Calculated properties

B_i at the (211) twin in C11b WSi₂, one impurity atom per 0.85 nm² / RPBE (remark: not checked against measurements) / most negative segregation energy from an interstitial site in bulk WSi₂ (negative if segregation is favoured) -1.64 eV